We ran transition-state theory on r²SCAN+rVV10 (no better than guessing on published processes) on the initial uptake of bis(cyclopentadienyl)dimethylhafnium after the inhibitor bis(dimethylamino)dimethylsilane (100 Pa; a layer with a one-molecule gap in each cell wherever it stays) on W(110) (clean) vs. a-SiO2 (4.1 OH nm⁻²) (P_prec = 10 Pa) (remark: this method missed its lab check on sticking probabilities; first steps on ideal surfaces, not a film's selectivity; one patch of a glass that a learned potential made; the limits are for a further step that takes 1 s or no time; the slab has a lower form; this approach missed its lab check on selectivity; uptake on SiO2 is rough; uptake on W(110) is rough) and found that its lower limit of log10 of the uptake rate on W(110) over that on SiO2 (250 °C) is 1.4, its lower limit of log10 of the uptake rate on W(110) over that on SiO2 (350 °C) is -1.2, its upper limit of log10 of the uptake rate on W(110) over that on SiO2 (250 °C) is 6.1 and its upper limit of log10 of the uptake rate on W(110) over that on SiO2 (350 °C) is 6.0.